rev-vdW-DF2 gives ZnCl2_ads on nickel (111) (remark: some starts fell apart, so it may be short-lived) a minimum bond length from adsorbed-species zinc to surface nickel of 2.43 Å, a minimum bond length from adsorbed-species chlorine to surface nickel of 2.31 Å and a Zn-Cl bond length of the adsorbed species of 2.36 Å.